Task: estimate the r2SCAN+rVV10 result for silicon calcium oxynitride glass (Ca/(Si+Ca) = 0.07, N/(N+O) = 0.51) (remark: a learned potential made the glass).
Answer: Cahill minimum lattice thermal conductivity at room temperature 1.3 W/mK, Cahill-Pohl minimum thermal conductivity at high temperature 1.8 W/mK, longitudinal acoustic velocity 7.96 km s⁻¹ and transverse sound velocity v$_{t}$ 4.57 km s⁻¹

Q: What does r2SCAN+rVV10 give for Sn$_{0.48}$Zn$_{0.34}$W$_{0.18}$O$_{1.84}$ glass (remark: a learned potential made the glass)?
A: The Cahill minimum lattice thermal conductivity at room temperature is 0.85 W/mK, the Cahill-Pohl minimum thermal conductivity at high temperature is 0.94 W/mK, the longitudinal acoustic velocity is 4.54 km s⁻¹ and the transverse sound velocity v$_{t}$ is 2.37 km s⁻¹.

Q: What does r2SCAN+rVV10 give for Zr$_{0.36}$Ta$_{0.3}$Ge$_{0.22}$Te$_{0.12}$O$_{2.15}$ glass (remark: a learned potential made the glass)?
A: The Cahill minimum lattice thermal conductivity at room temperature is 0.84 W/mK, the Cahill-Pohl minimum thermal conductivity at high temperature is 0.91 W/mK, the longitudinal acoustic velocity is 4.48 km s⁻¹ and the transverse sound velocity v$_{t}$ is 2.47 km s⁻¹.

Q: What does r2SCAN+rVV10 give for amorphous Ge39P12Se27S22 (remark: a learned potential made the glass; its conductivities tend to be high)?
A: The Cahill minimum lattice thermal conductivity at room temperature is 0.42 W/mK, the Cahill-Pohl minimum thermal conductivity at high temperature is 0.43 W/mK, the longitudinal acoustic velocity is 3.12 km s⁻¹ and the transverse sound velocity v$_{t}$ is 1.77 km s⁻¹.

Task: estimate the r2SCAN+rVV10 result for Si$_{0.92}$Al$_{0.08}$O$_{1.96}$ glass (remark: a learned potential made the glass; the cells have voids).
Answer: Cahill minimum lattice thermal conductivity at room temperature 1.1 W/mK, Cahill-Pohl minimum thermal conductivity at high temperature 1.2 W/mK, longitudinal acoustic velocity 6.02 km s⁻¹ and transverse sound velocity v$_{t}$ 3.68 km s⁻¹

Q: What does r2SCAN+rVV10 give for Si$_{0.4}$Al$_{0.36}$La$_{0.24}$O$_{1.7}$ glass (remark: a learned potential made the glass)?
A: The Cahill minimum lattice thermal conductivity at room temperature is 0.97 W/mK, the Cahill-Pohl minimum thermal conductivity at high temperature is 1.1 W/mK, the longitudinal acoustic velocity is 5.35 km s⁻¹ and the transverse sound velocity v$_{t}$ is 2.88 km s⁻¹.

Task: estimate the r2SCAN+rVV10 result for Zr$_{0.5}$Nb$_{0.35}$Ti$_{0.15}$O$_{2.17}$ glass (remark: a learned potential made the glass).
Answer: Cahill minimum lattice thermal conductivity at room temperature 1.0 W/mK, Cahill-Pohl minimum thermal conductivity at high temperature 1.2 W/mK, longitudinal acoustic velocity 5.60 km s⁻¹ and transverse sound velocity v$_{t}$ 2.95 km s⁻¹

Q: What does r2SCAN+rVV10 give for Ge$_{0.3}$Nb$_{0.26}$Ta$_{0.24}$Hf$_{0.2}$O$_{2.25}$ glass (remark: a learned potential made the glass)?
A: The Cahill minimum lattice thermal conductivity at room temperature is 0.76 W/mK, the Cahill-Pohl minimum thermal conductivity at high temperature is 0.81 W/mK, the longitudinal acoustic velocity is 3.99 km s⁻¹ and the transverse sound velocity v$_{t}$ is 2.26 km s⁻¹.